First-principles data

| Formula | Symmetry | System | Theory | Remark | Result | experimental value |
|---|---|---|---|---|---|---|
| Ruddlesden–Popper Sr3V2O7 | - | - | DFT (HSE06) | - | HSE06 band gap before the G0W0 quasiparticle correction 1.99 eV | - |
| Ta2MnFe3 | P63/mmc | - | DFT-r2SCAN | - | modulus of elasticity in shear 103 GPa; Young's modulus of elasticity 261 GPa | - |
| TeF6 | Pnma | - | r²SCAN+rVV10 | - | B0 14 GPa | - |
| TiV15O24 | P1 | - | r²SCAN+U | - | mean atomic volume 10.2 Å³/atom | - |
| rhombohedral perovskite BiAlO3 | - | - | G₀W₀@r²SCAN | - | offset of the lowest direct bandgap above the fundamental bandgap in one-shot GW before excitonic corrections 0.06 eV | - |
| K2WO4 | C2/m, no. 12 | - | DFT-r2SCAN | - | modulus of elasticity in shear 10 GPa; Young's modulus of elasticity 27 GPa | - |
| FeVSbO6 | P42nm | - | derived from the RPA on the spins' coupling (on r²SCAN+U's orbitals) | - | EFM − E_AFM for the lowest antiparallel configuration (RPA) 23 meV per magnetic atom | - |
| (110)-oriented wurtzite-derived BeSiN2 surface | - | - | r²SCAN+rVV10 | may be polar | surface energy σ 2.97 J/m2 | - |
| Ba5Bi2O2 | C2/m, no. 12 | - | DFT-HSE06 | - | computed minimum vertical gap between the valence and conduction bands 1.51 eV | - |
| B10F12 | I41/a | (001) surface | r²SCAN+rVV10 | - | surface energy σ 0.14 J/m2 | - |
| (010)-oriented YBO3 surface | Cmcm, no. 63 | - | DFT-r2SCAN | - | surface energy σ 0.97 J/m2 | - |
| (10-1)-oriented Ba2Mg3H10 surface | C2/m, no. 12 | terminated at a different atomic plane | DFT-r2SCAN | - | surface energy σ 0.66 J/m2 | - |
| (21-30)-oriented GaN surface | - | - | DFT-r2SCAN | - | surface energy σ 1.96 J/m2 | - |
| alpha-Fe2O3 | R-3c | (01-12) surface | DFT-r2SCAN | - | surface energy σ 1.24 J/m2 | Fe2O3 (haematite, R-3c): mean surface energy = 1.357 J/m² (surface free energy in vacuo) |
| CaV3O6 | C2, no. 5 | - | r²SCAN+U | - | formation energy -2.70 eV/atom | - |
| Be2(BO3)F | R-3c, no. 167 | - | G₀W₀@r²SCAN, before the exciton | - | computed Eg (G0W0, no excitonic correction) 10.05 eV | - |
| Ni3In | Pm-3m | compare: mixture | LDA against the same mixture relaxed again | - | ΔE_LDA vs. competing-phase mixture 39 meV atom⁻¹ | - |
| CdZnTe2 | P-4m2, no. 115 | - | r²SCAN+rVV10 | - | density 5.76 g/cm³; cohesive energy (E_coh) 2.52 eV/atom | - |
| Bi3SbS6 | P21/m, no. 11 | - | DFT-HSE06 | - | formation energy -0.33 eV/atom | - |
| ZnBe2Te3 | Cc, no. 9 | - | DFT-HSE06 | - | computed minimum vertical gap between the valence and conduction bands 3.14 eV | - |
| GdCuO2 | R-3m | - | DFT-r2SCAN | - | net magnetic moment μ 0.00 μB/atom | - |
| MgMoN2 | P63/mmc | - | r²SCANh | - | computed E_gap 1.28 eV | - |
| MnPt2Se6 | P-31m | - | DFT-r2SCAN | - | computed E_gap 0.39 eV | - |
| K2Mn2Si3O9 | Pc | (011) surface | DFT-r2SCAN | - | surface energy σ 0.91 J/m2 | - |